DFT results

PdSn contact on F-terminated diamond(110)
functional: r²SCAN
interface energy: -3.77 J/m²

ML WSSe (Se side down) contacted by In(001)
functional: r²SCAN+rVV10 with HSE06 band edges
remark: this method failed a lab check: a barrier's change between two contacts, against spectra
electron barrier: 0.822 eV
hole barrier: 1.108 eV